the BiAgCa (10-10) surface (space group P6_3mc) (12.5 Å thin film) was studied in r2SCAN, where its computed band gap equals 0.0 eV.